According to DFT-r2SCAN, a H–Cl defect pair (Hᵢ–Cl_O) in alpha-aluminum(III) oxide (charge +2) has a Bader charge of one Al atom 2.6 Å from the defect center of 2.52 e, a Bader charge of one Al atom 2.7 Å from the defect center of 2.50 e, a Bader charge of one Al atom 3.0 Å from the defect center of 2.50 e, an O Bader charge (mean of 2 atoms, 3.3 Å from defect centre) of -1.69 e, a Bader charge of one O atom 3.4 Å from the defect center of -1.69 e and a Bader charge of one Al atom 3.5 Å from the defect center of 2.49 e.

According to DFT-r2SCAN, Mg on Al's site next to a vacancy of N in wurtzite AlN in P63mc (charge 0, atom: Al with 3 N at 1.87 to 1.89 Å, 1.9 Å from the defect) (remark: the vacancy's electrons may be shared out unevenly) has a ground-state Bader charge of Al of 1.78 e and an Al Bader charge variation ΔQ with respect to the perfect lattice of -0.62 e.